[r2SCAN] low-density amorphous InGaZnO4 (4.75 g/cm³), In atom (neighbours O at 2.07, 2.09, 2.15, 2.16 and 2.25 Å; nearest metal Ga at 2.98 Å; 2.73 Å from the defect) at an O vacancy holding two H (charge +1; as two H on metals; the missing O was bonded to 1 In and 3 Zn; nearest metals Zn at 1.8 Å, In at 2.0 Å, Zn at 2.1 Å, Zn at 3.0 Å and Zn at 3.1 Å) (remark: a learned potential made the glass; the structure isn't a minimum in HSE06; this form is never the stable one in HSE06): s-like net spin within the atom's PAW radius = -0.002 electrons, l = 1 projected spin population in the atom's PAW augmentation sphere = -0.001 electrons, spin-up minus spin-down d occupation in the atom's PAW sphere = 0.001 electrons